Simulation summary

Q: What does LDA + Landauer transport give for the hcp Ru Σ7 (21-30)[0001] symmetric tilt GB with Co at the boundary (on Ru sites, solute coverage 1.64 atoms/nm²) (remark: the same calculation in r2SCAN missed its lab check on pure metals' clean boundaries; what a magnetic solute adds depends strongly on the functional; the functionals differ on the solute's moment; may not be converged)?
A: The AR_↑ is 1.12 fΩ m² and the specific resistance, ↓ spin channel only is 1.14 fΩ m².

Task: estimate the PBEsol + Landauer transport result for cobalt on the Al sublattice at the Σ3 (111)[1-10] symmetric tilt grain boundary in RuAl with the CsCl structure (GB solute coverage = 3.24 atoms nm⁻²) (remark: the same calculation in r2SCAN missed its lab check on pure metals' clean boundaries; what a magnetic solute adds depends strongly on the functional; the functionals differ on the solute's moment; may not be converged).
Answer: AR_↑ 4.38 fΩ m² and specific resistance, ↓ spin channel only 3.49 fΩ m²

Q: What does LDA + Landauer transport give for Ru at the Σ5(001) twist GB in fcc Cu (on Cu sites, solute coverage 3.13 atoms/nm²) (remark: the same calculation in r2SCAN missed its lab check on pure metals' clean boundaries; what a magnetic solute adds depends strongly on the functional; the functionals differ on the solute's moment; may not be converged; its magnetic state is unsure)?
A: The AR_↑ is 1.23 fΩ m² and the specific resistance, ↓ spin channel only is 1.23 fΩ m².